Calculated properties

| compound | symmetry | case | functional | electronic DOS in a window of about ±0.4 eV centered on the Fermi energy [states/eV per atom] |
|---|---|---|---|---|
| Zr4GeSi | P4/mcc | - | PBEsol | 0.594 |
| MoHf₁₀Ge₅ | C2/m | close pair | PBEsol | 0.645 |